DFT results

Crystal; System; Method; Remark; Bader atomic charge of the Al atom taking part in the reaction, at the transition state [e]; Bader atomic charge of the O atom taking part in the reaction, at the transition state [e]; Bader atomic charge of the Si atom taking part in the reaction, at the transition state [e]; Bader atomic charge of the Cl atom taking part in the reaction, at the transition state [e]
amorphous Al2O3 with 7.2 OH/nm²; reaction SiMe3Cl → SiMe3* + Cl* (SiMe3Cl = chlorotrimethylsilane), A = 1.11 nm² per cell; r2SCAN+rVV10; "one patch of a glass that a learned potential made; the slab has a lower form"; 2.59; -1.44; 2.92; -0.79